DFT results

We ran SCAN on trigonal Ba2SrS3 (P-3m1, trigonal) and found that its me* is 0.44 m_e.

We ran r2SCAN meta-GGA on orthorhombic Mg2RuIn (Cmcm, orthorhombic) and found that its DOS within ~0.4 eV of EF is 0.530 states/eV per atom.

When Li_Cu in monoclinic Ti5CuSb2 (C2/c, monoclinic) (substituted fraction x = 1/4) is calculated with r²SCAN+rVV10, the substitution energy E_sub is 1.3 eV.

When tetragonal Sr4IrPt3Si4 (I-42m, tetragonal) is calculated with PET-MAD-S 1.6 (machine-learned potential), the formation energy from the elements is -0.8 eV per atom.

We ran TM on orthorhombic CrMnFeNi5 (Immm, orthorhombic) (remark: doubtful) and found that its DOS within ~0.4 eV of EF is 0.721 states/eV per atom, its spin polarization ratio near the Fermi energy is -36.99 % and its largest single-site spin moment (m_max) is 3.044 μB.

When a neutral V-on-S antisite in Na2SVO4F3 (P-1) (44-atom cell) is calculated with r²SCAN+D3(BJ), the net spin magnetization integrated over the cell is 7 μB and the largest single-site spin moment (m_max) is 1.593 μB.

We ran HSE06 hybrid DFT on neutral Ni_Sb (4-fold site) in tetragonal La2PdNi4Sb3 (P-4m2, tetragonal) (30-atom simulation cell) and found that its DOS within ~0.4 eV of EF is 0.531 states/eV per atom.

When tetragonal K4AgCl5(100) surface (I4, tetragonal) (film 14.3 angstroms in thickness) is calculated with PBEsol+D3, the theoretical direct band gap is 3.307 eV.

We ran r²SCAN+rVV10 on the (11-20) surface of W2MoCrN4 (P-6m2) (4.2 Å film) and found that its electron work function is 4.2 eV.

We ran r2SCAN meta-GGA on Mg_Sn (next to 10 Nb and 2 Ta) in orthorhombic Ta2Nb10Sn3As (Pmmm, orthorhombic) (substituted fraction x = 1/6) and found that its DOS within ~0.4 eV of EF is 0.978 states/eV per atom.

We ran DFT (PBEsol) on monoclinic Y4CNS2 (P2/m, monoclinic) and found that its atomic volume is 18 A^3/atom.

When monoclinic RuO2 (C2/m, monoclinic) is calculated with vdW-DF-C09, the DOS within ~0.2 eV of EF is 0.559 states/eV per atom.

When the (110) surface of MgZr5Zn4 (P4/mmm) (9.4 Å film) is calculated with r2SCAN meta-GGA, the DOS within ~0.2 eV of EF is 0.837 states/eV per atom.

When tetragonal Fe6Co3Pt2Ni (P4mm, tetragonal) is calculated with r2SCAN meta-GGA (remark: doubtful: it relaxed to a cell whose proportions differ from the given one's by over 8%), the DOS within ~0.4 eV of EF is 0.662 states/eV per atom, the spin polarization ratio near the Fermi energy is -62.16 %, the Hill shear modulus is 80.20 GPa, the Young's modulus (Voigt–Reuss–Hill average) is 212.3 GPa, the elastic stiffness c11 is 287.4 GPa and the elastic stiffness c12 is 139.5 GPa.

When the (001) surface of Ni5GeAs2 (Immm) (5.6 Å film) is calculated with DFT (PBEsol), the DOS within ~0.2 eV of EF is 0.929 states/eV per atom.

When neutral Ir_Au in cubic V6IrAu (Pm-3, cubic) (32 atoms per supercell, pure elements as reference) is calculated with DFT-LDA (remark: doubtful: it includes the strain energy of another functional's geometry), the defect formation energy is -1.5 eV.

When tetragonal Ti5Ru4Rh(101) surface (P4/mmm, tetragonal) (film 12.0 angstroms in thickness) is calculated with PET-OMAD-S (machine-learned potential), the surface energy is 2.8 J/m2.

We ran r²SCAN+rVV10 on Sb substituting for Ge in Fe2AlGe (Fm-3m) (1 in 8) and found that its substitution energy E_sub is 0.9 eV.

When rhombohedral CdZn4Se4Te (R3m, rhombohedral) is calculated with PET-MAD-S 1.6 (machine-learned potential), the elastic stiffness c44 is 20.55 GPa, the ν_VRH is 0.304, the polycrystalline longitudinal sound velocity is 3.973 km s⁻¹, the polycrystalline shear wave velocity is 2.109 km s⁻¹ and the θD^el is 240.2 K.

When Ca4H3F5 (P-43m) is calculated with HSE06 hybrid DFT, the theoretical band-gap energy is 6.4 eV.

We ran r2SCAN meta-GGA on neutral v_P (site 4 of 4) in monoclinic In2GaP2As (Pm, monoclinic) (24-atom simulation cell) and found that its average outward displacement of the defect's nearest neighbors is -0.131 angstrom and its largest host-atom relaxation distance is 0.251 angstrom.

When Sr2BiI (R-3m) is calculated with DFT (PBEsol), the formation energy from the elements is -1.3 eV per atom.

We ran BEEF-vdW on a neutral Ru vacancy (site 3 of 3) in Zr4Ru5Ga (P4/mmm) (40-atom cell) and found that its DOS within ~0.4 eV of EF is 0.344 states/eV per atom.

When Re substituting for Zr (4-fold site) in Zr3GeO8 (I-42m) (1 in 12) is calculated with HSE06 hybrid DFT, the substitution energy E_sub is 8.5 eV.